Computed values

Mg3Er (#225) by SOGGA (remark: without LO-TO splitting) => maximum zone-center phonon frequency (no LO-TO splitting) 234 1/cm